First-principles data

Ag2HgCl2F2 (C2/m) by r2SCAN -> electron band mass 0.37 m_0
FeTaNbO6 (P42nm) by r2SCAN+U -> electron band mass 1.90 m_0